We ran ωB97M-V//ωB97X-D3(BJ) on the reactant complex of the gas-phase reaction Al(CH3CH(CH3)O)(CH3)2 + Si(O)(OSiH3)2 → Al(OSi(OSiH3)2(OCH(CH3)2))(CH3)2 (singlet; second reactant: a molecular model of a silanone, which is an Si=O; surface modeled: silica) (remark: not checked against measurements) and found that its H(298 K) − ΣH(free reactants, 298 K) is -237.4 kJ mol⁻¹.
When Ba₃Al₅ (space group P6₃/mmc, no. 194) (r2SCAN structure) is calculated with r2SCAN + spin-orbit coupling + Boltzmann transport with a constant relaxation time (remark: the same calculation in r2SCAN missed its lab check on Hall coefficients for a constant mean free path; the mean Hall coefficient's sign depends on the scattering that is assumed), the initial slope dρ_H/dB of the ordinary Hall resistivity for B ∥ a at 295 K (negative if electron-like) is 1.97 ×10⁻¹⁰ m³/C, the 295 K low-field ordinary Hall coefficient (B along c, electrons negative, holes positive) is -12.5 ×10⁻¹⁰ m³/C and the direction-averaged initial slope dρ_H/dB of the ordinary Hall resistivity at 295 K (negative if electron-like) is -2.85 ×10⁻¹⁰ m³/C.
When HCl adsorbed on amorphous Si₃N₄ with 4.3 NH₂ and 4.3 NH per nm² (coverage 0.86 per nm², intact) is calculated with r2SCAN+rVV10 (remark: not checked against measurements; one small patch, and a learned potential made the glass; the surface is metastable, as it has a lower form; at best metastable, as a reacted form is lower in r2SCAN+rVV10), the Ead (negative values indicate attraction to the surface) is -0.24 eV.
We ran rev-vdW-DF2//r2SCAN+rVV10 on the reaction Ru(tmm)(CO)3 → Ru(tmm)(CO)2* + CO (Ru(tmm)(CO)3 = tricarbonyl(trimethylenemethane)ruthenium) at a full inhibitor layer of butanethiol (bound by BuSH + OH* → C4H9S* + H2O; 5.2 per nm²), less one molecule per cell, on amorphous InGaZnO4 with 6.9 OH per nm² (1.16 nm² cell) (remark: not checked against measurements; one patch of a glass that a learned potential made; the slab has a lower form) and found that its ΔEr for forming the adsorbed products from the non-interacting reactants is 2.46 eV and its overall reaction energy, separated reactants to separated products is 2.47 eV.
When the gas-phase dissociation BEt → B + C2H5 is calculated with PBE0-D3(BJ)//ωB97X-D3(BJ) (remark: not checked against measurements), the D_0 is 3.68 eV.
We ran optB86b-vdW on r2SCAN geometries on Li migration by the vacancy mechanism in WC (space group P-6m2) (on W's site, paired with a vacancy of W) (remark: not checked against measurements) and found that its vacancy–solute binding energy, positive for attraction is 0.52 eV.
When SiO₂ (space group P3₁21, no. 152) (α-quartz structure, in tension along [10-11], other stresses relaxed) is calculated with r2SCAN meta-GGA (remark: the indices depend on the axes' setting, which may be turned 180° about c from the usual one), the d(Si–O) of the most stretched bond at tensile strain ε = 10% is 1.635 angstrom, the d(Si–O) of the most stretched bond at tensile strain ε = 12.5% is 1.649 angstrom, the d(Si–O) of the most stretched bond at tensile strain ε = 15% is 1.666 angstrom, the d(Si–O) of the most stretched bond at tensile strain ε = 17.5% is 1.686 angstrom, the d(Si–O) of the most stretched bond at tensile strain ε = 20% is 1.709 angstrom and the d(Si–O) of the most stretched bond at tensile strain ε = 22.5% is 1.735 angstrom.
We ran r2SCAN+rVV10//rev-vdW-DF2 on Ta(NH₂)I(ads) → TaI(ads) + NH₂(ads) on ε-TaN(101̄1) (N termination) (remark: this method puts whole depositions too far uphill) and found that its ΔE of reaction with adsorbates at infinite separation is -0.05 eV.